Computed values

| formula | symmetry | system | method | remark | result |
|---|---|---|---|---|---|
| α-quartz silica | P3$_2$21, trigonal | Cu at an interstitial site ($\mathrm{Cu_{i}}$), total spin moment of 0 μB in the +1 charge state and 1 μB in the 0 charge state | DD-r2SCAN | one charge is never the lowest (negative U); such values missed their lab check | vertical defect-to-conduction-band transition energy, initial charge 0 5.31 eV; vertical optical emission energy, defect to valence band, charge 0 before capture 5.27 eV |
| amorphous InGaZnO4 | - | O atom (bonded to 2 Ga and 1 Zn; 3.03 Å from the defect) at interstitial H (charge -1; as H on metal; nearest metals Zn at 1.7 Å, Zn at 1.7 Å, In at 2.6 Å, Ga at 3.3 Å and Zn at 3.3 Å) | DFT (r2SCAN) | such values missed their lab check; a learned potential made the glass; usually not the lowest form at this charge | nuclear quadrupole coupling constant C_Q of ¹⁷O 4.48 MHz; EFG asymmetry parameter η 0.51 |
| a-Si$_3$N$_4$ with 4.3 NH$_2$/nm² and 4.3 NH/nm² | - | etch step (*N)3SiF + HCl(g) → (*N)2SiClF + *NH (HCl breaking the Si-N back bond), at the Si atom initially bonded to one F (1.61 Å) and three N (1.74, 1.74, 1.75 Å), 1.74 Å bond cleaved, 1.16 nm² surface cell | HSE06-D3(BJ)//r2SCAN+rVV10 | one patch of a glass that a learned potential made; one site of one small amorphous model; the saddle covers only a later part of the step; the surface is metastable, as it has a lower form | calculated transition-state bandgap of the thin slab with surface states 4.34 eV |
| gas-phase reaction Nb(NtBu)(NEt2)3 + NH3 → Nb(NtBu)(NH2)(NEt2)2 + HNEt2 | - | - | ωB97M(2)//PBE0-D3(BJ) | not checked against measurements | enthalpy of reaction at 298 K 11.3 kJ mol⁻¹ |
| the reaction HCN* → CN* + H* on Si-terminated tetragonal WSi2(112) | - | - | rev-vdW-DF2 | not checked against measurements; the surface itself rearranges | ΔE of reaction with adsorbates at infinite separation 0.09 eV |
| β-Ga2O3 | C2/m | interstitial Cu, in the lowest form on its migration path | DFT (PBEsol) | a rival form or path lies close; not checked against measurements | defect relaxation volume in charge state +2 at E$_F$ = E$_{VBM}$ 12.8 Å^3; relaxation volume in charge state +2 with the Fermi level at the conduction band minimum 27.5 Å^3 |
| AsH3 adsorbed on bare Mo(110) | - | coverage 0.89 per nm², intact | r2SCAN+rVV10 | at best metastable, as a reacted form is lower in r2SCAN+rVV10 | surface deformation energy 0.05 eV; molecular deformation energy on adsorption 0.04 eV; interaction energy (E$_{int}$) of the distorted fragments, adsorbate and surface -1.27 eV; dispersion component of the adsorption energy from the nonlocal correlation functional -0.24 eV; adsorption-induced change in zero-point energy 0.05 eV; top harmonic vibrational wavenumber of the adsorbate 2175 1/cm |
| OH-terminated amorphous HfO$_2$ (6.7 OH nm⁻²) | - | reaction O-H* + Hf(MeCp)2Me2 → O-Hf(MeCp)Me2* + MeCpH (Hf(MeCp)2Me2 = dimethylbis(methylcyclopentadienyl)hafnium) at a full inhibitor layer of acetic acid (bound by AcOH + OH* → C2H3O2* + H2O; 6.7 per nm²), less one molecule per cell,, surface cell area 1.19 nm² | rev-vdW-DF2//r2SCAN+rVV10 | not checked against measurements; a higher saddle may lie on the way; a surface atom is drawn up, over an unknown barrier; from a constrained structure, not a true saddle; one patch of a glass that a learned potential made; the true top may be higher | E$_{TS}$ − E(separated reactants) 1.73 eV; E$_{TS}$ − E$_{IS}$, with the adsorbed state as initial state (IS) 2.42 eV; transition-state energy difference between the inhibited and uninhibited surfaces (inhibited − uninhibited, each at its best site) 1.60 eV |
| ruthenium | P6$_3$/mmc, hexagonal | cleavage fracture on a (0001) plane decorated with Ca_Ru substitutional defects, Ca areal density 3.95 nm⁻², i.e. 1 per 4 in-plane primitive cells, uncharged cell, interlayer spacing 2.13 Å at the cut | DFT (r2SCAN) | not checked against measurements | relaxed cleavage energy (sum over both faces) 3.46 J m⁻² |
| gas-phase electron-impact dissociative ionization Mo(C$_2$H$_4$)(CO)$_2$ + e⁻ → CO⁺ + Mo(C$_2$H$_4$)(CO) + 2e⁻ | - | - | CCSD(T)//ωB97X-D3(BJ) | not checked against measurements; some of this molecule's thresholds have a large triples correction; a ground state's spin is unsure | 0 K thermochemical limit for the reaction 16.18 eV |
| dissociative electron attachment to gas-phase Mo(CO)(PF3) producing Mo(PF3)⁻ and CO | - | - | PBE0-D3(BJ)//ωB97X-D3(BJ) | not checked against measurements; a ground state's spin is unsure | 0 K thermochemical limit for the reaction 1.10 eV |
| Si(OEt)4 adsorbed on bare W(110) | - | coverage 0.88 per nm², intact | r2SCAN+rVV10 | partly dissociated, with a bond stretched by over 18%; at best metastable, as a reacted form is lower in r2SCAN+rVV10 | surface deformation energy 0.26 eV; molecular deformation energy on adsorption 4.10 eV; interaction energy (E$_{int}$) of the distorted fragments, adsorbate and surface -7.01 eV; dispersion component of the adsorption energy from the nonlocal correlation functional -1.20 eV |
| anatase titanium dioxide | - | oxygen–titanium divacancy ($\mathrm{V_{O}}$–$\mathrm{V_{Ti}}$), charge -2, atom: O with 2 Ti at 1.82 Å, 2.0 Å from the defect | PBEsol ΔSCF on r2SCAN geometries | such values missed their lab check; HSE06 may give another structure | E$_B$(O 1s) − E$_B$(O 1s, perfect crystal) -0.52 eV |
| scandium interstitial in hydrogenated SiCN glass, 39 at.% hydrogen | - | E$_F$ halfway between the valence and conduction band edges | DFT (r2SCAN) | not checked against measurements; the glass is a bond-switching model | ground-state charge state 1 e |
| HfI$_2$⁻ formation by electron attachment to gas-phase HfOI$_2$ with loss of a neutral oxygen atom | - | - | B2GP-PLYP-D3(BJ)//ωB97X-D3(BJ) | not checked against measurements | 0 K thermochemical limit for the reaction 6.06 eV |
| the gas-phase dissociative electron attachment e⁻ + ZrF4(SMe2) → ZrF3(SMe2)⁻ + F | - | - | B2GP-PLYP-D3(BJ)//ωB97X-D3(BJ) | not checked against measurements; a ground state's spin is unsure | 0 K thermochemical limit for the reaction 6.27 eV |